According to DFT (PBEsol), calcium yttrium indium oxide (CaY<sub>2</sub>InO) (P4/mmm) has a second-order elastic constant C<sub>33</sub> of 133.1 GPa, a second-order elastic constant C<sub>44</sub> of 58.16 GPa, a direction-averaged Drude plasma frequency of 3.007 eV, an unscreened plasma energy in the basal plane of 3.269 eV, a free-carrier plasma energy in the c direction of 2.400 eV and a bulk resistivity × MFP, directional mean of 23.38 10⁻¹⁶ Ω m².
At the SevenNet-0 (machine-learned potential) level, Ba<sub>2</sub>GeSe<sub>4</sub> (Ama2) shows a formation energy per atom of -1.38 eV atom⁻¹.
At the r2SCAN meta-GGA level, RuSi<sub>2</sub>Al<sub>6</sub> (P-62m) shows an average DOS within approximately ±0.2 eV of the Fermi level of 0.285 states/eV per atom.
At the r2SCAN meta-GGA level, Ga<sub>5</sub>Sb<sub>3</sub>N<sub>6</sub>As<sub>2</sub> (P3m1) (remark: doubtful: this method may have relaxed the cell to another structure than the given one) shows a volume per atom of 17.5 Å³ per atom.
According to r2SCAN meta-GGA, intermetallic TiW<sub>2</sub> (I4/mmm) has an average DOS within approximately ±0.2 eV of the Fermi level of 0.953 states/eV per atom, an avg. Fermi velocity v<sub>F</sub> of 4.295 10⁵ m/s, a direction-averaged Drude plasma frequency of 6.115 eV, an unscreened plasma energy in the basal plane of 6.816 eV, a free-carrier plasma energy in the c direction of 4.392 eV and a bulk resistivity × MFP, directional mean of 6.996 10⁻¹⁶ Ω m².
According to optB88-vdW, CsLiH4N2 (Pm) has a calculated VBM–CBM gap of 2.32 eV.
According to DFT (PBEsol), Mg2CdZnSe4 (Cm) (-1.6% biaxial strain in the (001) plane) has a wavenumber of the lowest-lying optical phonon at the Brillouin zone centre (negative if imaginary) of 39.89 cm⁻¹, a mean high-frequency relative permittivity of 5.942 and a mean long-wavelength refractive index of 2.438.
At the HLE17 level, KBa2BiO5 (Immm) shows a calculated E<sub>g</sub> (direct) of 1.778 eV.
According to DFT (PBEsol), intermetallic Ca<sub>2</sub>YGa<sub>3</sub> (P4/mmm) (remark: doubtful) has a free-carrier plasma energy in the c direction of 3.793 eV.
At the DFT (PBEsol) level, Cs3KAg2P2 (Pm) shows a wavenumber of the lowest-lying optical phonon at the Brillouin zone centre (negative if imaginary) of 43.81 cm⁻¹.
At the AM05 level, cobalt aluminum silicide (CoAlSi) (P2<sub>1</sub>/m) shows a volume per atom of 13.3 Å³ per atom.
According to r2SCAN meta-GGA, Si<sub>2</sub>C<sub>3</sub> (I-4m2) (at 10 GPa) has a volume change of -3.738 %.
At the DFT (PBEsol) level, Mg<sub>3</sub>HfTi<sub>2</sub>Ir<sub>3</sub>Ga<sub>3</sub> (Imm2) shows a Voigt–Reuss–Hill shear modulus of 58.43 GPa, a modulus of elasticity (Hill average) of 156.1 GPa, a frequency of the highest optical mode at Γ in the computed cell of 365.4 cm⁻¹, an excess enthalpy over a mechanical mixture of F-43m MgTiIrGa and F-43m MgHfIrGa of 1.315 meV per atom, a ν<sub>VRH</sub> of 0.336 and a polycrystalline P-wave velocity of 4.781 km s⁻¹.
According to TPSS, calcium palladium platinum hydride (Ca<sub>2</sub>PdPtH<sub>8</sub>) (C2/m) has an excess enthalpy over a mechanical mixture of Immm CaPtH<sub>4</sub> and Immm CaPdH<sub>4</sub> of 0.137 meV per atom.
According to vdW-DF3-opt1, orthorhombic BaPdSiGe2 (Fmm2) has a volume per atom of 20.8 Å³ per atom.
According to r2SCAN meta-GGA, intermetallic YScAuAg (P4mm) has a volume per atom of 21.5 Å³ per atom.
At the DD-RSH-CAM level, AlB<sub>2</sub>N<sub>3</sub> (P3m1) shows a calculated VBM–CBM gap of 5.28 eV.
According to DFT-LDA, NbSnPtS6 (P3m1) has an average DOS within approximately ±0.2 eV of the Fermi level of 0.269 states/eV per atom.
According to r2SCAN meta-GGA, intermetallic IrCuAl<sub>2</sub> (Cmme) has a formation energy per atom of -0.72 eV atom⁻¹.
At the HSE06 hybrid DFT level, YGaOSe<sub>2</sub> (P4/nmm) (on the lattice of YInOSe2) shows a wavenumber of the lowest-lying optical phonon at the Brillouin zone centre (negative if imaginary) of -137.2 cm⁻¹.
At the rVV10 level, barium calcium arsenide (BaCaAs<sub>2</sub>) (P-6m2) (remark: doubtful: it includes the strain energy of another functional's geometry) shows a formation energy per atom of -1.09 eV atom⁻¹.
At the HSEsol level, Mg<sub>4</sub>BeSe<sub>2</sub>Te<sub>3</sub> (Imm2) shows a θ<sub>D</sub>^el of 234.3 K.
At the vdW-DF3-opt1 level, B20 PtAl (P2<sub>1</sub>3) shows an average DOS within approximately ±0.2 eV of the Fermi level of 0.227 states/eV per atom.
At the r2SCAN+D3(BJ) level, BiSb<sub>3</sub>S<sub>4</sub>Te<sub>2</sub> (Cm) (-2% uniaxial strain along [010]) shows a maximum first-shell Bi–neighbour separation r<sub>max</sub> of 2.924 Å and a strain averaged over the two transverse directions of 0.667 %.
According to DFT (PBEsol), Ba3SSe2 (P-3m1) has a formation energy per atom of -2.10 eV atom⁻¹.
At the HSE06+D3 level, SO<sub>2</sub> (P1) (at 2 GPa) shows a calculated E<sub>g</sub> (direct) of 4.641 eV.
According to HSEsol, intermetallic RuRh (P4/mmm) has a calculated VBM–CBM gap of 0.00 eV.
At the DFT (PBEsol) level, potassium lithium magnesium selenide (KLiMgSe<sub>2</sub>) (I-4m2) (remark: without LO-TO splitting) shows an ω<sub>max</sub>(Γ) of 378 cm⁻¹.
At the DFT (PBEsol) level, InAlS2 (P-1) shows a volume per atom of 23.3 Å³ per atom.
According to DFT (PBEsol), 33R-SiC has an a of 3.079 Å, a c-axis lattice parameter of 83.09 Å, a density of 3.221 g/cm³, a mean nearest-neighbour distance of 1.885 Å, a shortest C–neighbor distance in the first coordination shell of 1.884 Å and a maximum first-shell C–neighbour separation r<sub>max</sub> of 1.894 Å. When it is measured, a = 3.08, c = 83.1 Å (33R). When SiC (phase not stated) is measured, the density is 3.18 g/cm³ (fibre).
According to PBEsol+D3, NaLiCdSnS<sub>3</sub>Se (P1) (remark: doubtful) has a hole eff. mass (directional harmonic avg.) of 1.586 m0.
At the MACE-MPA-0 (machine-learned potential) level, CuSO<sub>4</sub> (I-4) (remark: doubtful: it relaxed to a cell whose proportions differ from the given one's by over 8%) shows a wavenumber of the lowest-lying optical phonon at the Brillouin zone centre (negative if imaginary) of 94.58 cm⁻¹.